GeN2OSi (space group #4) | rSCAN | computed energy gap 4.41 eV
antimony(III) oxyfluoride (space group #33) | HSE06@PBE | computed energy gap 4.54 eV
ZnO (space group P42/mnm) | r²SCAN | computed energy gap 1.20 eV; vs experiment: ZnO (P63mc): band gap 3.4 eV (298 K)
zinc-blende aluminum arsenide (space group #216) | GW (G₀W₀@PBE) | computed energy gap 2.05 eV; vs experiment: band gap 2.23 eV